DFT results

ordered Ga0.5Al0.5P (P-4m2), under 1.5 GPa | r²SCAN | a-axis lattice constant 3.845 Å | unit cell dimension c 5.434 Å | calculated density 3.279 g cm⁻³ | mean nearest-neighbor separation 2.354 Å
ScAlAs2 (P3m1) | WC | average electron effective mass 0.72 m0